Task: estimate the GGA-PBEsol result for LiCaP (P63/mmc).
Answer: elastic Debye temperature 541.7 K

Q: What does GGA-PBEsol give for Ba4N2FCl (R-3m)?
A: The elastic Debye temperature is 232.6 K.

Task: estimate the PET-OMat-S (machine-learned potential) result for Ag1 Cu1 In1 (Cc).
Answer: elastic Debye temperature 184.5 K

Q: What does r²SCAN give for ordered Ge0.5Si0.5O2 (C222_1)?
A: The elastic Debye temperature is 408.7 K.

Task: estimate the N12 result for Hf1 Mo1 Ta2 (P4/mmm).
Answer: elastic Debye temperature 162.2 K

Q: What does GGA-PBEsol give for Ba1 Pt1 Zn2 (R-3m)?
A: The elastic Debye temperature is 173.8 K.

Q: What does GGA-PBEsol give for InAlSe2 (C2/c)?
A: The elastic Debye temperature is 183.7 K.

Q: What does HSE give for Mo1 Rh2 Zn1 (P4/mmm)?
A: The elastic Debye temperature is 451.5 K.

Q: What does r²SCAN give for NiAs-type IrSn?
A: The elastic Debye temperature is 269.1 K.

Q: What does GFN1-xTB (tight binding) give for B4 N3 P1 (Cm)?
A: The elastic Debye temperature is 1450 K.

Task: estimate the PET-OMat-S (machine-learned potential) result for Pb1 S2 Se2 Sn3 (Cmmm).
Answer: elastic Debye temperature 219.2 K

Q: What does GGA-PBEsol give for Pd5 Pt1 (Cmmm)?
A: The elastic Debye temperature is 280.1 K.

Q: What does GGA-PBEsol give for Be1 S2 Se2 Zn3 (R3m)?
A: The elastic Debye temperature is 345.1 K.

Task: estimate the GGA-PBEsol result for AlB2P2Sb (P3m1).
Answer: elastic Debye temperature 564.4 K

Task: estimate the GGA-PBEsol result for Se5 Sn1 Zn4 (I-4).
Answer: elastic Debye temperature 133.7 K

Q: What does optPBE-vdW give for Hf1 S4 Sr2 (I4/mmm)?
A: The elastic Debye temperature is 298.4 K.

Task: estimate the GGA-PBEsol result for Mg1 Rh1 Ru1 Si1 (F-43m).
Answer: elastic Debye temperature 503.0 K

Q: What does PET-OMAD-S (machine-learned potential) give for Ga1 In1 P1 Sb1 (P222_1)?
A: The elastic Debye temperature is 250.2 K.

Task: estimate the GGA-PBEsol result for Sc2Cd (Cmcm).
Answer: elastic Debye temperature 292.9 K

Task: estimate the HISS result for TaW5 (Cmmm).
Answer: elastic Debye temperature 382.6 K

Q: What does PET-OMat-S+D3(BJ) (machine-learned potential) give for Ca1 Fe1 O1 S1 (P2_1)?
A: The elastic Debye temperature is 392.6 K.

Task: estimate the SevenNet-0 (machine-learned potential) result for Li2 Na1 O9 (Imm2) (remark: doubtful: it relaxed to a cell whose proportions differ from the given one's by over 8%).
Answer: elastic Debye temperature 303.6 K

Task: estimate the r²SCAN result for ScAlO3 (R3c).
Answer: elastic Debye temperature 806.5 K

Q: What does GGA-PBEsol give for Au2 K1 (Imma)?
A: The elastic Debye temperature is 147.0 K.